DFT results

According to PBEsol ΔSCF on r²SCAN+rVV10 geometries, an N atom (in C12H30N4W; bonded to 2 C and W, and to Hf of the surface; N-C 1.47 Å, N-W 2.14 Å, N-surface Hf 2.43 Å) of reacted W(NtBu)2(NMe2)2 (turned into C12H31N4OW (with OH from the slab, on Hf and O)) on hydroxylated monoclinic HfO2(-111), with 2.3 terminal OH and 2.3 bridging OH per nm² (coverage 0.57 per nm²) (remark: not checked against measurements; other products may be lower) has a ΔBE N 1s (ref. N bonded to 2 C and W in gaseous W(NtBu)2(NMe2)2) of 0.03 eV. According to HSE06 ΔSCF on r²SCAN+rVV10 geometries, an N atom (bonded to 2 C and Si, and to Al of the surface) of intact adsorbed SiH2(NEt2)2 on amorphous Al2O3 bearing 7.2 OH groups per square nanometer (coverage 0.45 per nm²) (remark: not checked against measurements; one small patch, and a learned potential made the glass; the surface is metastable, as it has a lower form) has a N 1s binding energy shift with respect to N bonded to 2 C and Si in vapour-phase SiH2(NEt2)2 of 0.95 eV. At the PBEsol ΔSCF on r²SCAN+rVV10 geometries level, an N atom (in H5N2Si; bonded to 2 H and N; accepting an H bond from O, donating an H bond to O) of the adsorbed product of the step O-SiH3* + N2H4 → O-SiH2(NHNH2)* + H2 (earlier: SiH3(NiPr2) binds at O-H and loses NiPr2 as HNiPr2) on α-cristobalite SiO2(101) slab with single (Q3) silanols at a coverage of 4.9 nm⁻² (coverage 0.61 per nm²) (remark: not checked against measurements; the product may have lower forms) shows a ΔBE(N 1s) vs. N bonded to 2 H and N in N2H4(g) of 0.29 eV. According to r²SCAN ΔSCF on HSE06 geometries, an N atom (bonded to 2 Si at 1.68 to 1.71 Å and 1 Ga at 1.91 Å; 2.7 Å from the defect's centre; 1.1 Å into the amorphous Si3N4 from the interface at the metal face (0001) of Al0.25Ga0.75N) at an N dangling bond (backed by two Si and one Al) (charge -1; 1.1 Å into the amorphous Si3N4 from the interface at the metal face (0001) of Al0.25Ga0.75N) in a stack of Si3N4 on polar Al0.25Ga0.75N surfaces (remark: atoms' shifts narrowly missed their lab check; one small model of the interface; includes this model's interface dipole) has a shift in the nitrogen 1s core-electron binding energy from its mean inside the pristine Al0.25Ga0.75N of -1.13 eV. At the PBEsol ΔSCF on r²SCAN+rVV10 geometries level, an N atom (in C8H20N2Si; bonded to 2 C and Si) of reacted SiH2(NEt2)2 (split into C8H20N2Si (on Ir) and 2 × H (on Ir)) on clean Ir(111) surface (coverage 0.63 per nm²) (remark: not checked against measurements; other products may be lower) shows a core-level N 1s binding-energy shift (relative to N bonded to 2 C and Si in gaseous SiH2(NEt2)2, after adding the adsorbate-free surface's work function) of 0.09 eV. At the HSE06 ΔSCF on r²SCAN geometries level, a defect pair of substitutional titanium on the aluminum site and substitutional scandium on the aluminum site in wurtzite aluminium nitride (charge +1, atom: N with 1 Ti at 1.90 Å, 2 Al at 1.90 Å and 1 Sc at 2.08 Å, 1.9 Å from the defect) (remark: such values missed their lab check) shows a ΔBE(N 1s) vs. defect-free bulk of 0.61 eV. According to PBEsol ΔSCF on r²SCAN geometries, a defect pair of a boron antisite on the nitrogen site and a boron antisite on the nitrogen site in h-boron nitride (P6_3/mmc, #194) (at the measured lattice, charge -2, atom: N with 3 B at 1.38 to 1.44 Å, 2.5 Å from the defect) (remark: such values missed their lab check) has a ΔBE(N 1s) vs. defect-free bulk of -2.74 eV. According to r²SCAN ΔSCF on HSE06 geometries, an N atom (bonded to 3 Si at 1.73 to 1.85 Å; 2.6 Å from the defect's centre; 1.1 Å into the amorphous Si3N4 from the interface) at an O vacancy (charge 0; 0.4 Å into the amorphous SiO2 from the interface) in a stack of SiO2 with an underlying Si3N4 layer (remark: atoms' shifts narrowly missed their lab check; one small model of the interface) has a ΔE_B(N 1s) referenced to the average line position inside the a-Si3N4 layer without the defect of 0.59 eV. At the HSE06 ΔSCF on r²SCAN+rVV10 geometries level, an N atom (in C2H7NSi; bonded to 2 C and Si; accepting an H bond from O) of the adsorbed product of the step O-H* + O-SiH(NMe2)2* → (O)2SiH(NMe2)* + HNMe2 (earlier: SiH(NMe2)3 binds at O-H and loses NMe2 as HNMe2) on amorphous InGaZnO4 bearing 6.9 OH groups per square nanometer (coverage 0.86 per nm²) (remark: not checked against measurements; one small patch, and a learned potential made the glass; the surface is metastable, as it has a lower form; the product may have lower forms) shows a N 1s core-level shift (CLS) referenced to N with 2 C and one Si as bonded neighbors in the free tris(dimethylamino)silane (3DMAS) molecule of -0.64 eV. At the PBEsol ΔSCF on r²SCAN geometries level, a defect pair of hydrogen at an interstitial site and a missing nitrogen atom in wurtzite gallium mononitride (P6_3mc, #186) (charge +2, atom: N with 4 Ga at 1.88 to 2.00 Å, 3.2 Å from the defect) (remark: such values missed their lab check; the H fills the vacancy) shows a ΔBE(N 1s) vs. defect-free bulk of 0.94 eV. At the r²SCAN ΔSCF on HSE06 geometries level, an N atom (bonded to 2 Si at 1.61 Å with an angle of 157°; 3.7 Å from the defect's centre; 1.7 Å into the amorphous Si4O5N2 from the interface) at an N vacancy (charge -1; 1.6 Å into the amorphous Si4O5N2 from the interface) in a stack of Si4O5N2-covered Si(001) (remark: atoms' shifts narrowly missed their lab check; one small model of the interface) shows a ΔE_B(N 1s) referenced to the average line position inside the a-Si4O5N2 layer without the defect of -3.39 eV. According to PBEsol ΔSCF on r²SCAN+rVV10 geometries, an N atom (bonded to 2 C and Hf, and to Ge of the surface; one of 2 alike) of intact adsorbed HfCp(NMe2)3 on bare Ge(100), with buckled dimers (p(2×2)) (coverage 0.78 per nm²) (remark: not checked against measurements; partly dissociated, with a bond stretched by over 18%) has a core-level N 1s binding-energy shift relative to N bonded to 2 C and Hf in gaseous HfCp(NMe2)3, a mean over 3 such atoms of 0.80 eV.